r2SCAN+rVV10 predicts that C2H4N4S (space group P21/c) has an energy above hull of 84 meV/atom, a cohesive energy of 4.40 eV/atom and a density of 1.79 g/cm³.
r2SCAN+rVV10 predicts that tetragonal SnBa₄P₄ (space group P4₂/nmc) has an energy above hull of 32 meV/atom, a cohesive energy of 4.06 eV/atom, a density of 4.45 g/cm³ and a formation energy with spin-orbit coupling of -1.112 eV/atom.